{"formula": "Nb3Au2 intermetallic", "sg": "I4/mmm, no. 139", "case": "Ca_Au, 1 in 10", "xc": "HSE06", "DOS near EF (about ±0.4 eV) [states/eV per atom]": 0.484}
{"formula": "Na2PbMnBr6 (sodium lead manganese bromide)", "sg": "R3, no. 146", "case": "V_Br⁰ (site 2 of 2), 30-atom cell", "xc": "r2SCAN", "remark": "doubtful", "M_tot per cell [μB]": 16}
{"formula": "Ca8Ir8SO27", "sg": "C2", "xc": "PBEsol", "DOS near EF (about ±0.4 eV) [states/eV per atom]": 0.651}
{"formula": "In2Ga3P4Sb", "sg": "P1", "case": "neutral In vacancy (site 1 of 2), 30-atom cell, from the pure elements", "xc": "LDA", "remark": "doubtful: it includes the strain energy of another functional's geometry", "formation energy [eV]": 3.78}
{"formula": "Cs5Br3I2", "sg": "C2/m, no. 12", "case": "F_i⁰, 30-atom cell, from the pure elements", "xc": "r2SCAN+D3(BJ)-ATM", "remark": "doubtful: it includes the strain energy of another functional's geometry", "formation energy [eV]": -0.97}
{"formula": "ScZrIn intermetallic", "sg": "P63/mmc, no. 194", "xc": "r2SCAN", "lattice parameter a [angstrom]": 5.037, "cell length c [angstrom]": 6.157, "density [g/cm^3]": 6.162, "nearest-neighbor distance averaged over all atoms [angstrom]": 2.965, "shortest interatomic contact [angstrom]": 2.908}
{"formula": "Li2Mg2BiAs (lithium magnesium bismuth arsenide)", "sg": "P-4m2, no. 115", "case": "In_Mg, 1 in 8", "xc": "PET-OMat-S (machine-learned potential)", "substitutional energy [eV]": 1.13}
{"formula": "RaSr2S3", "sg": "P-3m1", "case": "neutral Sr-on-Ra antisite, 24-atom cell, from the pure elements", "xc": "LDA", "formation energy [eV]": -0.41}
{"formula": "CaO2 (calcium oxide)", "sg": "C2/c, no. 15", "xc": "r2SCAN", "lattice parameter a [angstrom]": 7.086, "b lattice parameter [angstrom]": 3.557, "cell length c [angstrom]": 6.690, "conventional unit-cell parameter β [°]": 118.9}
{"formula": "Mg4Au2In", "sg": "R-3m", "xc": "r2SCAN+SOC", "remark": "doubtful: it includes the strain energy of another functional's geometry", "ΔHf [eV per atom]": -0.43}
{"formula": "Ti4C3O", "sg": "R-3m, no. 166", "case": "(11-20) surface, 7.6 Å film", "xc": "r2SCAN", "E_surf [J/m2]": 3.22}
{"formula": "Ge3Si", "sg": "I-42d", "case": "(110) surface, 11.9 Å film, hydrogen-capped", "xc": "PBEsol", "ionisation energy [eV]": 4.34}
{"formula": "BaSrPt2Te2 (barium strontium platinum telluride)", "sg": "Imm2, no. 44", "xc": "WC", "remark": "doubtful: it includes the strain energy of another functional's geometry", "ΔHf [eV per atom]": -1.10}
{"formula": "Sr3CaRh2Ag2N2", "sg": "Fmmm", "xc": "r2SCAN", "DOS near EF (about ±0.4 eV) [states/eV per atom]": 0.373, "Hill shear modulus [GPa]": 36.32, "Young's modulus E in the Hill approximation [GPa]": 93.18, "enthalpy of mixing ΔH_mix from the P4/mmm end members Ca2RhAgN and Sr2RhAgN [meV atom⁻¹]": 11.38, "Poisson's ratio from the Hill-averaged bulk and shear moduli": 0.283, "polycrystalline longitudinal elastic wave velocity vl [km/s]": 4.537}
{"formula": "ScNbGe (scandium niobium germanide)", "sg": "I4/mmm, no. 139", "xc": "PET-MAD-S 1.6 (machine-learned potential)", "elastic stiffness c11 [GPa]": 123.0, "elastic stiffness c12 [GPa]": 124.6, "elastic stiffness c13 [GPa]": 52.47, "elastic stiffness c33 [GPa]": 198.0, "elastic stiffness c44 [GPa]": 54.49}
{"formula": "WReSeS3", "case": "nanosheet", "xc": "r2SCAN", "nearest-neighbor distance averaged over all atoms [angstrom]": 2.409, "vertical distance between the top and bottom atoms [angstrom]": 3.263, "lattice parameter a [angstrom]": 3.182, "b lattice parameter [angstrom]": 5.626, "average bond length from S to its 3 closest atoms [angstrom]": 2.402, "average bond length from Se to its 3 closest atoms [angstrom]": 2.554}
{"formula": "Y4Rh2Au intermetallic", "sg": "R-3m, no. 166", "case": "(10-11) surface, 12.4 Å film", "xc": "optB88-vdW", "remark": "doubtful: it includes the strain energy of another functional's geometry", "E_surf [J/m2]": 1.46}
{"formula": "TiCoNi2Al2 intermetallic", "sg": "Cmmm, no. 65", "xc": "PET-OMat-S (machine-learned potential)", "ΔHf [eV per atom]": -0.57}
{"formula": "GaSiTe4", "sg": "I-4, no. 82", "case": "S_Te, 1 in 20", "xc": "HSE06", "DOS near EF (about ±0.4 eV) [states/eV per atom]": 0.410}
{"formula": "Ti4TaRu5", "sg": "P4/mmm", "case": "(101) surface, 12.0 Å film", "xc": "HISS", "remark": "doubtful", "DOS near EF (about ±0.2 eV) [states/eV per atom]": 0.294}
{"formula": "MoRu4Ni3 intermetallic", "sg": "Pmm2, no. 25", "xc": "AM05", "ΔHf [eV per atom]": 0.11}
{"formula": "YScZnIn", "sg": "F-43m", "case": "(110) surface, 10.0 Å film", "xc": "r2SCAN", "DOS near EF (about ±0.2 eV) [states/eV per atom]": 0.856}
{"formula": "TaNbMo2C2", "sg": "P3m1", "case": "neutral Mo vacancy (site 2 of 2), 24-atom cell", "xc": "rev-vdW-DF2", "DOS near EF (about ±0.4 eV) [states/eV per atom]": 0.441}
{"formula": "γ-GaSe", "sg": "R3m, no. 160", "case": "vanadium at the Ga position (site 2 of 2), 7.14% V", "xc": "r2SCAN+rVV10", "lattice parameter a [angstrom]": 3.765, "cell length c [angstrom]": 24.11, "average bond length at the dopant site (4 nearest neighbors) [angstrom]": 2.468, "volumetric strain based on volume per atom [%]": 0.532}